r2SCAN gives a sheet of ZrTiSnSe6 (+2.4% biaxial strain in its plane) an electron affinity of 5.54 eV.
PBEsol gives a sheet of Ga1 Sb1 Se2 Te1 (remark: doubtful) an electron affinity of 5.21 eV.
PBE predicts that a sheet of Hf1 O2 has an electron affinity of 3.06 eV.
PBE gives a sheet of W2SeTe3 (+3% uniaxial strain in its plane, at right angles to a shortest lattice vector) (remark: doubtful) an electron affinity of 3.65 eV.
PBEsol gives a sheet of WMoTe4 (-0.75% uniaxial strain in its plane, at right angles to a shortest lattice vector) an electron affinity of 3.63 eV.
LDA predicts that a sheet of Sb2 Te3 has an electron affinity of 4.42 eV.
HSE06@PBE gives a sheet of In1 Se1 an electron affinity of 4.34 eV.
optB86b-vdW predicts that a sheet of Bi2 Sc2 Se1 Te5 (remark: doubtful) has an electron affinity of 4.41 eV.
PBE gives a sheet of S1 Se3 W2 (uniaxially strained by +1% along a shortest lattice vector) an electron affinity of 3.68 eV.
LAK predicts that a sheet of Pb1 Se2 Sn1 (remark: doubtful: it relaxed to a cell whose proportions differ from the given one's by over 8%) has an electron affinity of 2.53 eV.
rev-vdW-DF2 predicts that a sheet of C2 Nb1 Sb1 (remark: doubtful) has an electron affinity of 5.32 eV.
PBE gives a sheet of O2 Pb1 Sn1 (uniaxial strain of +0.5% in the sheet plane, transverse to the shortest primitive vector) an electron affinity of 2.20 eV.
PBE predicts that a sheet of Ge1 Sb2 Se2 Te2 (remark: doubtful) has an electron affinity of 4.56 eV.
PBE+D3(BJ) predicts that a sheet of Ge1 S1 (isotropic in-plane strain of +0.75%) has an electron affinity of 3.26 eV.
r2SCAN gives a sheet of Ge1 Sb2 Te4 (remark: doubtful) an electron affinity of 4.08 eV.
HSEsol gives a sheet of Mo2SSe3 (+2% uniaxial strain in its plane, at right angles to a shortest lattice vector, other dimensions held) (remark: doubtful) an electron affinity of 3.79 eV.